Calculated properties

According to DFT (PBE), Mg$_4$ZrHfO$_8$ (magnesium zirconium hafnium oxide) (C2/m, No. 12) has a ΔE$_f$ of -2.93 eV per atom. At the DFT (PBEsol) level, Ga$_2$TeSe (P4/mbm, No. 127) (remark: doubtful: it includes the strain energy of another functional's geometry) shows a ΔE$_f$ of -0.32 eV per atom. According to DFT (LDA), Ta$_2$Nb$_3$As$_5$ (tantalum niobium arsenide) (R$\bar{3}$m, No. 166) has a ΔE$_f$ of -0.17 eV per atom. According to r2SCAN+SOC, GaInBN3 (P3m1) (remark: doubtful: it includes the strain energy of another functional's geometry) has a ΔE$_f$ of -0.15 eV per atom. According to PET-OMat-S (machine-learned potential), intermetallic Fe$_4$Co$_2$PtNi (C2/m, No. 12) has a ΔE$_f$ of -0.04 eV per atom. At the MACE-MPA-0 (machine-learned potential) level, intermetallic NdAuCd (P6$_3$/mmc, No. 194) shows a ΔE$_f$ of -0.59 eV per atom. At the DFT (LDA) level, intermetallic LiMgPtSn (F$\bar{4}$3m, No. 216) shows a ΔE$_f$ of -0.72 eV per atom. At the optB88-vdW level, Ge$_2$Sc$_2$Te$_5$ (P$\bar{3}$m1, No. 164) (remark: doubtful: it includes the strain energy of another functional's geometry) shows a ΔE$_f$ of -0.74 eV per atom.